DFT results

compound & symmetry & case & theory & remark & result \\
\hline
GaIn3N4 & Cm, no. 8 & Si_Ga defect & r2SCAN with HSE06 band edges & further charges may be stable; Its formation energy is below zero at every Fermi level, so either the crystal takes up this defect in bulk, or a competing phase that would limit it isn't listed & (+1/0) thermodynamic transition level above the valence band edge 1.00 eV; (+1/0) thermodynamic transition level below the conduction band edge 0.01 eV \\
GaInS3 & Cmc2_1, no. 36 & S_Ga defect & r2SCAN+rVV10 with HSE06 band edges & - & (+3/+1) thermodynamic transition level above the valence band edge 0.50 eV; (+3/+1) thermodynamic transition level below the conduction band edge 2.27 eV; (+1/0) thermodynamic transition level above the valence band edge 1.05 eV; (+1/0) thermodynamic transition level below the conduction band edge 1.72 eV; (0/−1) thermodynamic transition level above the valence band edge 1.45 eV; (0/−1) thermodynamic transition level below the conduction band edge 1.32 eV \\
Sr2MgGa7 & P-4m2 & (112) surface, ending in 2 Ga over Sr2MgGa3 & r2SCAN & - & specific surface energy 0.76 J m⁻² \\
monoclinic zirconium dioxide & P2_1/c, no. 14 & F_O-Mg_Zr associate & PBE0 & the host may rearrange around F_O–Mg_Zr(+1) & complex binding energy ((F_O-Mg_Zr) (q = +1) from F_O (q = +1) + Mg_Zr (q = 0), positive means attraction) 0.47 eV \\
TmPdGa2 & Cmcm & (010) surface, ending in Tm over 2 Ga & r2SCAN & - & Δz of surface Tm (positive away from the slab center) -0.16 Å \\
TaI2Cl3 & P-1, no. 2 & V_I defect, Wyckoff position 2i (0.5, 0.61, 0.35), chemical potentials set by the decomposition products & r2SCAN+rVV10 with HSE06 band edges & further charges may be stable & formation energy with the Fermi level at midgap 0.83 eV \\
Na2Sb4O7 & C2/c, no. 15 & H_i defect & DD-RSH-CAM & - & (+1/−1) thermodynamic transition level above the valence band edge 3.66 eV; (+1/−1) thermodynamic transition level below the conduction band edge 1.54 eV \\
monoclinic hafnia & P2_1/c, no. 14 & C_O-F_i associate & r2SCAN & C_O–F_i(+5) can rearrange into a lower defect; C_O–F_i(+5) may not be converged; C_O–F_i can rearrange into a lower defect; the host may rearrange around C_O(+6); C_O(+6) may not be converged; F_i can rearrange into a lower defect & complex binding energy ((C_O-F_i) (q = +5) from C_O (q = +6) + F_i (q = -1), positive means attraction) 1.45 eV \\